Computed values

ZnInGaTe4 (C2)
functional: HSEsol
remark: doubtful: it includes the strain energy of another functional's geometry
energy of mixing ΔE_mix (reference states: ZnIn2Te4 and ZnGa2Te4, both in space group I-4): 4.696 meV per atom